Simulation summary

According to HSE06, Sc5CuSe8 (F-43m) has a CBM effective mass of 0.59 m_e.